We ran HSE06 hybrid DFT on monoclinic Bi1 Gd3 O3 in C2/m and found that its computed band gap is 0.8 eV.
We ran r2SCAN meta-GGA on MnNb3S6 in P6322 and found that its μ_Mn is 4.13 μB.
We ran r2SCAN meta-GGA on tetragonal Ag5 Zr1 in P4/mmm (remark: metallic, and in good metals electrons carry most of the heat) and found that its κ_el at room temperature from the Wiedemann–Franz relation is 38 W/m·K, its Pugh ratio (K/G) is 3.52, its longitudinal sound velocity is 3.82 km/s, its shear-wave speed c_s is 1.73 km/s, its Debye sound velocity v_D is 1.95 km/s, its Debye characteristic temperature is 221 K and its minimum lattice thermal conductivity is 0.59 W/m·K.
We ran r2SCAN meta-GGA on tetragonal Nb7 Ru1 in I4/mmm and found that its Nb–Nb nearest-neighbor distance is 2.80 Å and its Nb–Ru nearest-neighbor distance is 2.80 Å.